First-principles data

AuRbS₃ in C2/c; G0W0 with spin-orbit coupling; calculated band gap: 3.30 eV
Eu₂IBrF₂ in P2₁/m; r2SCAN+rVV10; largest atomic moment: 6.76 μB; magnetisation: 1.16 T; lead of parallel spins over the best other order: 0.0 meV per magnetic atom
Bi₃Ba₂Rb₂ in I2₁3; DFT (r2SCAN); density: 5.55 g/cm³; energy above competing phases: 180 meV/atom; cohesive energy: 2.44 eV/atom; states at Fermi level: 0.33 per eV per atom
TcWCl₆ in C2/m; r2SCAN+U+rVV10; net magnetic moment: 0.00 μB/atom
InCa₅Si₂ in I4/mcm; DFT (r2SCAN); volume: 28.9 Å³/atom
Ni₃Sr₂O₈ in R-3m; r2SCAN+rVV10; density: 5.08 g/cm³; energy above competing phases: 151 meV/atom; cohesive energy: 4.80 eV/atom
W₂FeMnO₈ in P2/c; r2SCAN+U; volume: 11.4 Å³/atom
Rb3Mn4F12 in Pmmm; DFT (r2SCAN); volume: 14.9 Å³/atom